Computed values

formula	space group	theory	result
Ti9ZnGa2	P4/mmm	r2SCAN	states at the Fermi level per eV per atom of its element (Ti 3d) 1.01; states at the Fermi level per eV per atom of its element (Zn 3d) 0.019; states at the Fermi level per eV per atom of its element (Ga 4s) 0.011; states at the Fermi level per eV per atom of its element (Ga 4p) 0.16
hexagonal BaMgAg	P-62m	r2SCAN	elastic constant (C11) 30.7 GPa; elastic constant (C12) 23.8 GPa; elastic constant (C13) 24.1 GPa; elastic constant (C33) 44.5 GPa; elastic constant (C44) 16.1 GPa
tetragonal ZrNi9Zn2	P4/mmm	r2SCAN + spin-orbit coupling	magnetic anisotropy constant 0.16 MJ/m³; magnetic anisotropy energy 0.017 meV per magnetic atom; magnetic anisotropy field 1.7 T; magnetic hardness parameter 1.92; bound on the energy product 11 kJ/m³; spin magnetisation 0.23 T
tetragonal Ba2Au4ZnSi3	P-4m2	r2SCAN	plasma frequency 4.47 eV; rms Fermi velocity 6.65 ×10⁵ m/s; resistivity times mean free path 17.3 ×10⁻¹⁶ Ω m²; lowest plasma frequency 3.84 eV; highest plasma frequency 4.75 eV; resistivity times mean free path along best axis 15.0 ×10⁻¹⁶ Ω m²